Computed values

With optB88-vdW, we obtain for monoclinic HfSe2Te2Zr [#8] (+1.5% equibiaxial strain in (100)) a density of states within about 0.2 eV of the Fermi level of 0.118 states/eV per atom.

With HSE06, we obtain for hexagonal intermetallic AgIn2 [#194] a density of states within about 0.2 eV of the Fermi level of 0.246 states/eV per atom.

With r2SCAN, we obtain for Nb3In [Pm-3n] (+0.5% biaxial strain in the (110) plane) a density of states within about 0.2 eV of the Fermi level of 1.457 states/eV per atom, an energy relative to the unstrained cell of 0.015 meV/atom and a mean in-plane stress, positive in tension of -0.016 GPa.

Calculations on trigonal intermetallic Pt3Pd2Cu [#164] with HISS yield a density of states within about 0.2 eV of the Fermi level of 0.822 states/eV per atom.

Calculations on orthorhombic gold fluoride AuF2 [#64] (uniaxial [001] strain of -2%) with r2SCAN+D3(BJ) yield a density of states within about 0.2 eV of the Fermi level of 0.454 states/eV per atom, an energy relative to the unstrained cell of 0.401 meV/atom and a uniaxial stress, positive in tension of -0.408 GPa.

With WC, we obtain for orthorhombic intermetallic Ta3NbRh4In2 [#38] ((010) in-plane biaxial strain of +1.6%, no out-of-plane cell relaxation) a density of states within about 0.2 eV of the Fermi level of 0.759 states/eV per atom.

With PBEsol, we obtain for orthorhombic intermetallic La2NiGa [#38] (keeping the La2PtGa lattice) a density of states within about 0.2 eV of the Fermi level of 1.332 states/eV per atom, a mean Fermi velocity of 1.880 10⁵ m/s, a Drude plasma energy (mean over directions) of 2.596 eV and a resistivity times mean free path, ρλ (mean over directions) of 16.64 10⁻¹⁶ Ω m².

Calculations on hexagonal ruthenium boride RuB [#187] (+2.4% equibiaxial strain in (11-20)) with rev-vdW-DF2 yield a density of states within about 0.2 eV of the Fermi level of 0.291 states/eV per atom, a mean Fermi velocity of 6.301 10⁵ m/s, an energy relative to the unstrained cell of 23.96 meV/atom and a mean in-plane stress, positive in tension of 15.18 GPa.

With HISS, we obtain for orthorhombic intermetallic Zr2NiAl [#25] a density of states within about 0.2 eV of the Fermi level of 0.572 states/eV per atom and a mean Fermi velocity of 3.145 10⁵ m/s.

Calculations on rhombohedral CGe2Si7 [#160] with HSEsol yield a density of states within about 0.2 eV of the Fermi level of 0.025 states/eV per atom.

Calculations on orthorhombic tin germanide SnGe2 [#58] with GAM yield a density of states within about 0.2 eV of the Fermi level of 0.542 states/eV per atom.

With r2SCAN, we obtain for HfGa2Al [I4/mmm] (on the lattice of TaGa2Al) a density of states within about 0.2 eV of the Fermi level of 0.253 states/eV per atom, a mean Fermi velocity of 7.772 10⁵ m/s, a Drude plasma energy (mean over directions) of 5.399 eV, a Drude plasma energy (in the basal plane) of 5.464 eV, a Drude plasma energy (along c) of 5.268 eV and a resistivity times mean free path, ρλ (mean over directions) of 14.69 10⁻¹⁶ Ω m².

With optB88-vdW, we obtain for monoclinic intermetallic Ta2Nb7 [#12] (-1% equibiaxial strain in (100)) a density of states within about 0.2 eV of the Fermi level of 1.491 states/eV per atom.

With optB88-vdW, we obtain for cubic intermetallic HfCu2Al [#225] (keeping the TiCu2Al lattice) a density of states within about 0.2 eV of the Fermi level of 0.282 states/eV per atom and a mean Fermi velocity of 7.993 10⁵ m/s.

With HISS+SOC, we obtain for tetragonal titanium tantalum zirconium nitride Ti2TaZrN4 [#139] (keeping the Ti2TaNbN4 lattice) a density of states within about 0.2 eV of the Fermi level of 0.323 states/eV per atom.

Calculations on tetragonal tantalum silicide Ta2Si [#140] with LDA (VWN) yield a density of states within about 0.2 eV of the Fermi level of 0.573 states/eV per atom.

With r2SCAN+SOC, we obtain for tetragonal intermetallic W5Fe [#123] a density of states within about 0.2 eV of the Fermi level of 0.481 states/eV per atom, a largest spin moment on one atom of 2.506 μB and a largest orbital moment on one atom, in size of 0.131 μB.

With r2SCAN+SOC, we obtain for Sn2PbSi [P3m1] (on the lattice of Sn2GeSi) a density of states within about 0.2 eV of the Fermi level of 0.156 states/eV per atom.

Calculations on MoSi2-type AlAu2 with mBEEF yield a density of states within about 0.2 eV of the Fermi level of 0.231 states/eV per atom and a mean Fermi velocity of 11.91 10⁵ m/s.

Calculations on trigonal intermetallic Mg6Pd2Ga [#164] with HISS yield a density of states within about 0.2 eV of the Fermi level of 0.238 states/eV per atom.

With PBEsol, we obtain for ScHfTi2P2 [I4mm] a density of states within about 0.2 eV of the Fermi level of 0.715 states/eV per atom, a shear modulus (Hill average) of 88.43 GPa, a Young's modulus (Hill average) of 220.6 GPa, an elastic constant C11 of 218.6 GPa, an elastic constant C12 of 126.8 GPa and an elastic constant C13 of 78.93 GPa.

Calculations on monoclinic intermetallic NbRh [#10] (under an applied pressure of 9 GPa) with PBEsol yield a density of states within about 0.2 eV of the Fermi level of 0.952 states/eV per atom.

Calculations on ZrNb3C4 [Pm-3m] with HSE06 yield a density of states within about 0.2 eV of the Fermi level of 0.297 states/eV per atom.

With HSE06, we obtain for orthorhombic intermetallic OsPd5 [#65] a density of states within about 0.2 eV of the Fermi level of 0.757 states/eV per atom, a shear modulus (Hill average) of 91.53 GPa, a Young's modulus (Hill average) of 239.8 GPa, a Poisson's ratio (Hill average) of 0.310, a longitudinal speed of sound in a polycrystal of 4.928 km/s and a transverse speed of sound in a polycrystal of 2.587 km/s.

Calculations on monoclinic intermetallic MoMn5 [#12] with vdW-DF-cx yield a density of states within about 0.2 eV of the Fermi level of 1.429 states/eV per atom, a spin polarisation near the Fermi level of 35.40 % and a largest spin moment on one atom of 1.484 μB.

Calculations on tetragonal intermetallic ZrTi2Cu [#123] with PBEsol yield a density of states within about 0.2 eV of the Fermi level of 0.993 states/eV per atom, a mean Fermi velocity of 2.126 10⁵ m/s, a shear modulus (Hill average) of 46.04 GPa, a Young's modulus (Hill average) of 122.5 GPa, an elastic constant C11 of 188.9 GPa and an elastic constant C12 of 64.29 GPa.

With LDA, we obtain for orthorhombic intermetallic Nb2Pd2LiAg [#38] a density of states within about 0.2 eV of the Fermi level of 0.730 states/eV per atom.

With BEEF-vdW, we obtain for Ti3TaAl4 [C2] (remark: doubtful: the average over energy may be far from the value at the Fermi level itself, and can even change the other way) a density of states within about 0.2 eV of the Fermi level of 0.781 states/eV per atom.

Calculations on tetragonal lanthanum nickel ruthenium silicide LaNiRuSi2 [#119] (keeping the LaNiRuGe2 lattice) with TM yield a density of states within about 0.2 eV of the Fermi level of 0.535 states/eV per atom.

Calculations on cubic intermetallic Nb3Ru [#225] with HSE06 yield a density of states within about 0.2 eV of the Fermi level of 0.507 states/eV per atom and a mean Fermi velocity of 5.736 10⁵ m/s.

Calculations on orthorhombic rhodium boride RhB [#71] with MGGAC yield a density of states within about 0.2 eV of the Fermi level of 0.415 states/eV per atom and a mean Fermi velocity of 3.831 10⁵ m/s.

With rSCAN, we obtain for rhombohedral Al2As4In3N [#160] a density of states within about 0.2 eV of the Fermi level of 0.051 states/eV per atom.